Computed values

- Bi2SbAs (space group R3m, rhombohedral): r2SCAN+rVV10 vertical distance between the top and bottom atoms of a layer 5.53 Å, layer strain upon isolation from the bulk -0.8 %, interlayer spacing in the crystal 8.38 Å, closest atomic contact between neighboring layers 3.80 Å
- In2Se5 (space group Cc): r2SCAN+rVV10 vertical distance between the top and bottom atoms of a layer 3.67 Å, interlayer spacing in the crystal 6.11 Å, closest atomic contact between neighboring layers 3.42 Å
- Ca2ICl3 (space group C2/m): r2SCAN+rVV10 vertical distance between the top and bottom atoms of a layer 4.27 Å, interlayer spacing in the crystal 6.19 Å, closest atomic contact between neighboring layers 3.89 Å
- Pr2BC (space group C2/m): r2SCAN+rVV10 vertical distance between the top and bottom atoms of a layer 3.37 Å, interlayer spacing in the crystal 6.72 Å, closest atomic contact between neighboring layers 4.33 Å
- CuAsO2 (space group P-1, triclinic): r2SCAN+rVV10 vertical distance between the top and bottom atoms of a layer 1.56 Å, interlayer spacing in the crystal 3.67 Å, closest atomic contact between neighboring layers 3.08 Å
- Cd2GeBr6 (space group P-31m): r2SCAN+rVV10 vertical distance between the top and bottom atoms of a layer 3.17 Å, layer strain upon isolation from the bulk 0.0 %, interlayer spacing in the crystal 6.30 Å, closest atomic contact between neighboring layers 3.86 Å
- TiZr3Se8 (space group R-3m, rhombohedral): r2SCAN+rVV10 vertical distance between the top and bottom atoms of a layer 3.18 Å, layer strain upon isolation from the bulk 0.0 %, interlayer spacing in the crystal 6.33 Å, closest atomic contact between neighboring layers 3.81 Å
- In2Te3 (space group Cm, monoclinic): r2SCAN+rVV10 vertical distance between the top and bottom atoms of a layer 7.13 Å, interlayer spacing in the crystal 10.31 Å, closest atomic contact between neighboring layers 3.95 Å
- Mo3SCl7 (space group P3m1, trigonal): r2SCAN+U+rVV10 vertical distance between the top and bottom atoms of a layer 2.89 Å, layer strain upon isolation from the bulk 0.0 %, interlayer spacing in the crystal 5.82 Å, closest atomic contact between neighboring layers 3.59 Å
- C6H14Cl2Na2O9S2 (space group C2/c, monoclinic): r2SCAN+rVV10 vertical distance between the top and bottom atoms of a layer 12.16 Å, interlayer spacing in the crystal 13.43 Å, closest atomic contact between neighboring layers 2.97 Å
- VCrTe4 (space group C2/m, monoclinic): r2SCAN+rVV10 vertical distance between the top and bottom atoms of a layer 3.37 Å, interlayer spacing in the crystal 6.26 Å, closest atomic contact between neighboring layers 3.75 Å
- ZrTeS (space group P63mc, hexagonal): r2SCAN+rVV10 vertical distance between the top and bottom atoms of a layer 3.18 Å, layer strain upon isolation from the bulk 0.0 %, interlayer spacing in the crystal 6.42 Å, closest atomic contact between neighboring layers 3.92 Å